First-principles data

Stillinger-Weber (force field) gives Cd6TeS3Se2 [Cm] (+1% biaxial strain in the (001) plane, other dimensions held) an elastic strain energy of 2.152 meV per atom and an average in-plane stress (tensile positive) of 1.247 GPa. Tersoff (force field) gives R8 germanium [R-3] a softest optical mode frequency at q = 0 (negative if unstable) of 59.49 cm-1. r²SCAN+rVV10 gives rock salt niobium carbide an electronic DOS in a window of about ±0.2 eV centered on the Fermi energy of 0.360 states/eV per atom and an avg. Fermi velocity v_F of 8.311 10⁵ m/s. HSE06@PBE predicts that tetragonal LaYGa2O6 [P4/mmm] has a theoretical smallest valence-to-conduction band gap at the same k-point of 5.316 eV.